Relaxed structures from a DFT study of interstitial H in amorphous In-Hf-Zn oxide (In:Hf:Zn = 3:1:2)

They can include metastable forms and reference structures, such as a clean host or a free molecule. Learned potentials proposed many of the starting structures, and made any amorphous part.

A periodic cell (HHf10In30O85Zn20, charge -1), relaxed in r2SCAN:
146
Lattice="12.2939 0 0 0 12.2939 0 0 0 12.2939" pbc="T T T"
In 11.765 1.551 0.078
O 9.994 2.982 0.127
Zn 2.354 8.28 0.155
In 6.94 11.162 0.16
In 5.179 2.157 0.4
O 5.065 4.34 0.382
O 3.947 9.331 0.533
O 2.028 4.498 0.623
O 3.097 1.362 0.683
O 11.351 6.614 0.694
In 3.515 11.467 0.743
O 8.173 5.24 0.8
O 7.231 9.187 0.892
Zn 11.689 10.75 1.019
O 5.49 12.236 1.165
In 8.284 3.203 1.476
In 5.435 7.969 1.482
Zn 2.144 2.732 1.648
O 11.115 0.283 1.729
O 0.136 2.607 1.846
O 1.297 7.832 1.827
Zn 9.191 0.107 1.867
O 3.848 6.442 1.853
O 5.537 2.628 2.446
In 1.914 5.762 2.356
Hf 11.465 7.603 2.484
O 2.688 10.816 2.52
O 7.983 1.49 2.641
In 5.004 4.676 2.585
O 9.446 7.697 2.554
O 11.605 9.642 2.603
Zn 8.501 5.968 2.736
O 6.554 6.399 2.657
Zn 8.251 9.21 2.839
O 8.211 11.095 2.855
Zn 5.974 0.8 2.997
O 2.876 3.974 3.044
Zn 11.447 4.049 2.959
O 9.521 4.152 2.993
In 2.741 8.69 3.136
O 12.269 5.771 3.326
Hf 12.037 1.201 3.397
O 4.797 8.621 3.405
O 2.017 1.29 3.593
O 0.363 11.804 4.243
Hf 2.515 11.786 4.247
O 10.263 0.985 4.274
O 2.307 6.886 4.252
O 4.877 11.944 4.348
In 8.732 2.433 4.43
O 12.221 2.96 4.452
O 4.968 5.142 4.649
In 6.278 6.991 4.646
O 11.754 7.951 4.606
O 7.117 9.039 4.595
Hf 11.793 10.006 4.638
Zn 5.428 10.069 4.591
Zn 8.841 11.764 4.591
O 1.676 9.719 4.65
In 2.604 2.958 4.796
O 7.468 3.999 4.77
O 8.375 6.749 5.166
O 9.868 10.229 5.19
Hf 0.597 6.46 5.421
Zn 3.594 6.201 5.542
O 7.812 0.762 5.648
O 4.411 2.152 5.576
In 5.826 3.661 5.981
O 2.078 4.902 5.963
In 8.667 8.697 6.03
O 3.985 9.495 6.042
In 5.62 0.468 6.327
O 9.555 3.122 6.327
In 8.824 5.094 6.274
O 2.412 11.661 6.27
In 11.638 2.867 6.43
O 11.562 5.325 6.423
O 5.167 7.012 6.466
O 1.599 2.32 6.555
Hf 2.098 9.612 6.706
O 0.011 10.166 6.706
O 1.425 7.642 6.845
O 6.302 10.981 7.125
O 6.988 4.862 7.346
O 10.982 1.101 7.473
In 8.791 1.331 7.513
In 5.213 8.874 7.542
O 6.384 2.101 7.569
O 9.952 8.159 7.557
In 2.435 0.793 7.73
O 4.203 4.185 7.66
Hf 2.125 3.978 7.809
O 7.357 8.738 7.771
Zn 11.692 11.694 7.78
Zn 11.576 8.912 8.091
O 4.406 0.485 8.239
O 0.032 3.477 8.334
O 9.367 5.556 8.34
In 5.43 5.833 8.356
In 11.454 5.498 8.574
O 8.843 11.824 8.684
O 2.091 9.667 8.755
O 4.102 7.388 8.927
Hf 7.245 10.63 8.899
O 0.938 0.189 8.996
Hf 4.946 2.556 8.965
Zn 7.949 4.248 9.013
O 2.829 2.529 9.055
O 1.634 5.382 9.094
In 8.631 7.51 9.083
O 8.695 2.517 9.186
In 2.033 7.513 9.335
O 12.142 7.456 9.288
Zn 11.957 1.812 9.357
O 11.566 10.455 9.398
O 5.333 9.745 9.482
O 6.791 6.747 9.744
O 5.846 4.164 9.81
Zn 4.666 11.701 9.898
O 8.425 9.548 10.226
Hf 1.169 10.865 10.344
Zn 5.334 8.083 10.438
O 6.546 11.762 10.486
O 10.714 0.893 10.61
O 11.496 5.051 10.628
In 9.954 11.128 10.56
O 4.658 1.671 10.731
H 8.377 4.683 10.67
O 3.007 11.664 10.931
Zn 2.619 1.51 11.016
In 8.774 1.737 11.049
O 0.872 2.462 11.039
O 9.518 7.175 11.024
In 1.139 4.64 11.097
O 2.335 6.661 11.298
In 11.538 7.921 11.295
O 1.026 9.059 11.265
In 6.652 5.23 11.507
O 5.427 6.954 11.948
In 9.954 5.219 11.955
Zn 8.713 8.643 12.045
O 0.446 11.755 12.009
O 7.189 2.529 12.126
O 10.495 9.648 12.114
O 8.776 12.123 12.183
Zn 3.746 5.723 12.258

A periodic cell (HHf10In30O85Zn20, charge -1), relaxed in HSE06:
146
Lattice="12.2939 0 0 0 12.2939 0 0 0 12.2939" pbc="T T T"
In 11.762 1.549 0.078
O 10.001 2.993 0.11
In 6.934 11.168 0.148
Zn 2.347 8.284 0.154
In 5.187 2.167 0.396
O 5.079 4.345 0.378
O 3.939 9.335 0.546
O 2.021 4.52 0.617
O 3.108 1.362 0.698
O 11.345 6.64 0.675
O 8.182 5.234 0.774
In 3.526 11.468 0.757
O 7.223 9.204 0.886
Zn 11.672 10.758 1.014
O 5.494 12.229 1.16
In 8.318 3.203 1.46
In 5.426 7.974 1.48
Zn 2.14 2.744 1.641
O 11.104 0.291 1.722
O 0.134 2.597 1.847
O 1.316 7.826 1.841
Zn 9.174 0.12 1.868
O 3.863 6.428 1.854
O 5.501 2.628 2.436
In 1.933 5.768 2.363
Hf 11.479 7.599 2.481
O 2.697 10.83 2.53
O 7.979 1.519 2.644
In 5.005 4.673 2.578
O 9.46 7.695 2.564
O 11.617 9.633 2.601
Zn 8.503 5.976 2.685
O 6.559 6.407 2.657
Zn 8.251 9.213 2.846
O 8.227 11.099 2.87
Zn 5.951 0.81 2.992
O 2.87 3.977 3.047
Zn 11.444 4.053 2.972
O 9.515 4.156 2.978
In 2.74 8.702 3.142
O 12.287 5.769 3.314
Hf 12.034 1.199 3.395
O 4.787 8.635 3.386
O 2.001 1.292 3.62
O 2.324 6.893 4.249
O 0.357 11.794 4.234
O 10.254 0.976 4.258
Hf 2.501 11.784 4.259
In 8.738 2.422 4.437
O 4.884 11.945 4.367
O 12.181 2.947 4.46
O 4.997 5.134 4.636
In 6.31 6.973 4.647
O 11.774 7.944 4.597
O 7.119 9.019 4.602
Hf 11.798 9.993 4.639
Zn 5.426 10.06 4.592
Zn 8.856 11.758 4.604
O 1.684 9.723 4.659
In 2.629 2.953 4.792
O 7.478 3.973 4.798
O 8.375 6.743 5.213
O 9.873 10.203 5.195
Hf 0.623 6.459 5.419
Zn 3.618 6.192 5.523
O 4.42 2.154 5.562
O 7.836 0.765 5.677
In 5.825 3.652 5.982
O 2.102 4.9 5.951
In 8.671 8.687 6.039
O 3.984 9.497 6.063
In 5.624 0.472 6.339
O 9.57 3.127 6.326
In 8.795 5.071 6.283
O 2.4 11.66 6.282
In 11.641 2.867 6.438
O 1.609 2.328 6.544
O 11.62 5.332 6.453
O 5.189 7.008 6.451
Hf 2.097 9.611 6.718
O 0.011 10.155 6.706
O 1.442 7.64 6.844
O 6.299 10.995 7.131
O 6.973 4.852 7.347
O 10.989 1.097 7.463
In 8.821 1.318 7.518
In 5.226 8.857 7.527
O 6.347 2.109 7.559
O 9.94 8.172 7.58
In 2.431 0.804 7.723
O 4.195 4.189 7.662
Hf 2.117 3.981 7.801
O 7.358 8.747 7.765
Zn 11.711 11.692 7.785
Zn 11.575 8.908 8.107
O 4.389 0.49 8.245
O 0.032 3.471 8.332
O 9.367 5.55 8.331
In 5.426 5.824 8.348
In 11.448 5.497 8.579
O 8.832 11.827 8.698
O 2.068 9.642 8.77
O 4.1 7.371 8.902
Hf 7.233 10.627 8.899
O 0.952 0.186 8.993
O 2.82 2.534 9.04
Hf 4.929 2.561 8.966
Zn 7.937 4.237 9.008
O 1.637 5.368 9.11
In 8.623 7.506 9.077
O 8.651 2.492 9.182
O 12.149 7.447 9.303
In 2.037 7.492 9.322
Zn 11.981 1.811 9.372
O 11.559 10.465 9.406
O 5.323 9.727 9.453
O 6.789 6.742 9.725
O 5.835 4.173 9.808
Zn 4.637 11.671 9.882
O 8.418 9.554 10.221
Zn 5.33 8.064 10.415
Hf 1.157 10.865 10.357
O 6.51 11.732 10.488
O 10.708 0.903 10.613
O 11.494 5.033 10.623
In 9.939 11.14 10.55
O 4.643 1.696 10.74
H 8.366 4.69 10.674
Zn 2.622 1.504 11.037
In 8.781 1.749 11.049
O 9.52 7.185 11.008
O 3 11.652 10.953
O 0.877 2.468 11.057
In 1.132 4.644 11.099
O 2.349 6.678 11.284
In 11.526 7.948 11.289
O 0.997 9.082 11.303
In 6.645 5.235 11.5
In 9.956 5.241 11.935
O 5.443 6.963 11.949
Zn 8.706 8.661 12.029
O 0.433 11.777 12.003
O 7.203 2.512 12.142
O 10.482 9.667 12.098
O 8.759 12.131 12.169
Zn 3.751 5.73 12.26

A periodic cell (HHf10In30O85Zn20, charge -1), relaxed in r2SCAN:
146
Lattice="12.2939 0 0 0 12.2939 0 0 0 12.2939" pbc="T T T"
In 11.765 1.593 0.091
O 10.005 3.051 0.051
Zn 2.322 8.3 0.187
In 5.241 2.154 0.344
O 4.041 9.306 0.259
O 4.949 4.322 0.356
O 1.996 4.526 0.63
O 8.157 5.272 0.567
In 7.078 11.162 0.564
O 3.182 1.419 0.673
O 11.419 6.604 0.728
In 3.606 11.5 0.77
O 7.273 9.075 0.969
Zn 11.789 10.715 1.032
O 5.535 0.049 1.346
In 8.233 3.272 1.344
In 5.489 7.903 1.451
Zn 2.134 2.745 1.605
O 11.265 0.257 1.748
O 3.878 6.438 1.815
O 1.328 7.811 1.837
Zn 9.383 0.085 1.903
O 0.14 2.62 1.866
O 5.947 2.809 2.29
O 8.274 1.565 2.424
In 1.952 5.738 2.374
O 2.651 10.771 2.445
Hf 11.488 7.594 2.517
In 5.037 4.688 2.559
Zn 8.519 5.982 2.638
O 9.472 7.688 2.564
O 11.638 9.62 2.616
O 6.597 6.379 2.652
O 8.153 11.095 2.667
O 9.527 4.272 2.843
Zn 11.441 4.058 2.945
Zn 8.273 9.196 2.93
Zn 6.328 0.976 3.002
O 2.948 3.924 3.02
In 2.719 8.667 3.172
O 0.018 5.757 3.34
O 4.768 8.639 3.299
Hf 12.03 1.186 3.443
O 1.965 1.244 3.618
O 10.193 0.944 4.262
In 8.728 2.453 4.335
O 2.345 6.852 4.258
Hf 2.479 11.711 4.254
O 0.264 11.774 4.303
O 12.147 2.96 4.462
O 5.008 5.133 4.628
O 11.762 7.931 4.623
O 7.03 9.03 4.628
Zn 5.311 9.983 4.609
O 4.524 11.732 4.573
Zn 8.683 11.817 4.619
O 7.535 4.061 4.725
In 6.337 6.904 4.699
O 1.65 9.695 4.654
Hf 11.7 9.994 4.662
O 7.14 0.812 4.756
In 2.635 2.908 4.779
O 9.718 10.185 5.015
O 8.38 6.831 5.279
Hf 0.614 6.432 5.415
O 4.434 2.142 5.551
Zn 3.622 6.152 5.564
In 5.889 3.607 5.929
O 2.089 4.869 5.935
In 8.518 8.802 6.145
O 3.946 9.426 6.138
In 8.878 5.096 6.235
In 5.625 0.371 6.269
O 9.541 3.083 6.281
O 2.243 11.618 6.301
O 11.575 5.296 6.391
H 8.749 0.108 6.451
O 1.611 2.302 6.541
In 11.635 2.871 6.458
O 5.155 6.974 6.508
Hf 2.053 9.597 6.722
O 12.223 10.136 6.711
O 1.434 7.597 6.866
O 6.522 11.022 7.243
O 6.987 4.854 7.279
O 6.474 2.037 7.512
O 11.066 1.154 7.629
O 4.242 4.151 7.588
O 9.874 8.36 7.615
In 5.185 8.836 7.627
In 2.477 0.772 7.701
In 8.829 1.384 7.681
Hf 2.179 3.951 7.779
Zn 11.793 11.728 7.777
O 7.257 8.645 7.958
O 4.445 0.434 8.199
Zn 11.554 8.945 8.156
O 0.095 3.508 8.335
O 9.482 5.627 8.261
In 5.46 5.806 8.4
In 11.527 5.498 8.559
O 2.066 9.62 8.777
Hf 4.982 2.513 8.89
Zn 8.007 4.428 8.938
O 1.014 0.184 9.016
O 2.873 2.497 9.033
O 1.719 5.374 9.072
O 4.197 7.389 9.06
In 8.692 7.516 9.135
O 8.791 2.77 9.232
Hf 7.173 10.64 9.154
In 2.057 7.484 9.276
O 12.161 7.466 9.281
O 8.565 12.165 9.292
Zn 12.021 1.828 9.384
O 11.555 10.513 9.42
O 5.199 9.857 9.466
O 7.213 6.129 9.732
O 5.617 4.137 9.842
Zn 4.679 11.811 10.005
O 8.489 9.502 10.238
Hf 1.176 10.88 10.367
O 10.767 0.938 10.643
O 11.555 5.091 10.621
O 4.73 1.573 10.667
In 9.995 11.145 10.678
Zn 4.832 8.481 10.763
O 6.422 11.487 10.883
Zn 2.649 1.504 11.002
In 8.759 1.649 10.954
O 2.991 11.687 11.001
O 0.925 2.478 11.053
In 1.191 4.637 11.066
O 9.581 7.134 11.063
O 2.317 6.706 11.279
In 11.572 7.91 11.309
O 0.999 9.1 11.331
In 6.528 5.148 11.494
O 5.446 6.989 11.829
O 7.186 2.683 11.895
In 10.098 5.215 12.042
O 0.421 11.772 11.988
Zn 8.738 8.602 12.084
Zn 3.721 5.761 12.217
O 10.513 9.62 12.167
O 8.841 12.156 12.249

A periodic cell (HHf10In30O85Zn20, charge -1), relaxed in HSE06:
146
Lattice="12.2939 0 0 0 12.2939 0 0 0 12.2939" pbc="T T T"
O 10.021 3.065 0.037
In 11.768 1.594 0.093
Zn 2.309 8.306 0.183
In 5.248 2.163 0.336
O 4.971 4.33 0.324
O 4.026 9.313 0.259
O 8.153 5.257 0.518
In 7.066 11.166 0.533
O 1.995 4.551 0.63
O 3.195 1.427 0.687
O 11.41 6.625 0.714
In 3.604 11.508 0.787
O 7.256 9.088 0.95
Zn 11.774 10.72 1.028
O 5.534 0.03 1.333
In 8.272 3.272 1.324
In 5.472 7.918 1.459
Zn 2.134 2.759 1.605
O 11.251 0.264 1.743
O 3.894 6.418 1.829
O 1.341 7.805 1.848
Zn 9.361 0.107 1.884
O 0.142 2.609 1.87
O 5.899 2.806 2.285
O 8.269 1.595 2.436
In 1.968 5.745 2.388
In 5.041 4.688 2.549
Hf 11.496 7.591 2.518
O 2.64 10.799 2.454
Zn 8.519 5.996 2.591
O 9.48 7.692 2.563
O 11.647 9.611 2.62
O 6.597 6.393 2.655
O 8.16 11.089 2.653
O 9.528 4.304 2.789
Zn 8.252 9.189 2.91
Zn 6.325 0.994 2.987
O 2.944 3.932 3.029
Zn 11.434 4.063 2.951
In 2.699 8.689 3.176
O 0.034 5.757 3.338
O 4.734 8.694 3.257
Hf 12.023 1.181 3.443
O 1.95 1.252 3.653
O 10.178 0.916 4.248
O 2.355 6.867 4.26
Hf 2.473 11.715 4.273
O 0.26 11.768 4.301
In 8.717 2.408 4.368
O 12.092 2.943 4.468
O 5.037 5.126 4.618
O 11.778 7.928 4.619
O 7.029 8.991 4.627
Zn 5.3 9.961 4.626
O 4.51 11.723 4.609
Zn 8.675 11.786 4.572
O 7.135 0.793 4.745
O 7.556 4.026 4.742
In 6.384 6.861 4.715
O 1.657 9.703 4.671
Hf 11.704 9.988 4.667
In 2.654 2.908 4.78
O 9.722 10.171 5.037
O 8.4 6.803 5.304
Hf 0.633 6.435 5.421
O 4.438 2.16 5.549
Zn 3.643 6.15 5.543
In 5.898 3.599 5.925
O 2.11 4.873 5.933
In 8.537 8.773 6.134
O 3.948 9.424 6.173
In 5.631 0.382 6.27
O 9.562 3.082 6.284
In 8.872 5.069 6.258
O 2.227 11.618 6.323
O 11.61 5.31 6.423
H 8.714 0.152 6.457
O 1.621 2.314 6.537
In 11.644 2.875 6.468
O 5.175 6.972 6.494
Hf 2.053 9.598 6.741
O 12.224 10.124 6.715
O 1.448 7.597 6.872
O 6.526 11.06 7.249
O 6.974 4.862 7.258
O 6.443 2.053 7.494
O 11.089 1.154 7.628
O 4.237 4.168 7.627
O 9.877 8.325 7.615
In 5.194 8.811 7.633
In 2.474 0.783 7.702
In 8.874 1.373 7.699
Hf 2.17 3.957 7.783
Zn 11.814 11.723 7.787
O 7.269 8.669 7.924
O 4.435 0.45 8.203
Zn 11.545 8.938 8.168
O 0.094 3.512 8.335
O 9.46 5.593 8.279
In 5.459 5.804 8.387
In 11.503 5.494 8.573
O 2.05 9.597 8.797
Hf 4.975 2.514 8.883
Zn 7.939 4.398 8.938
O 1.031 0.179 9.023
O 2.867 2.504 9.023
O 4.195 7.374 9.045
O 1.727 5.36 9.1
In 8.681 7.511 9.122
Hf 7.175 10.642 9.133
O 8.771 2.748 9.232
In 2.055 7.463 9.27
O 12.161 7.453 9.294
O 8.592 12.146 9.288
Zn 12.034 1.826 9.395
O 11.556 10.514 9.427
O 5.211 9.843 9.452
O 7.177 6.181 9.713
O 5.753 4.1 9.811
Zn 4.669 11.811 10.004
O 8.488 9.496 10.218
Hf 1.171 10.88 10.383
O 11.555 5.077 10.623
O 10.767 0.939 10.654
O 4.711 1.595 10.671
In 9.989 11.146 10.668
Zn 4.817 8.489 10.764
O 6.421 11.491 10.856
Zn 2.652 1.503 11.021
In 8.767 1.642 10.953
O 9.581 7.135 11.046
O 2.992 11.68 11.021
O 0.93 2.486 11.071
In 1.182 4.641 11.076
O 2.328 6.724 11.272
In 11.555 7.928 11.304
O 0.966 9.118 11.366
In 6.518 5.202 11.48
O 5.438 7.008 11.845
O 7.208 2.607 11.937
In 10.104 5.228 12.034
O 0.421 11.789 11.991
Zn 8.726 8.615 12.056
Zn 3.715 5.767 12.232
O 10.501 9.633 12.152
O 8.83 12.144 12.237
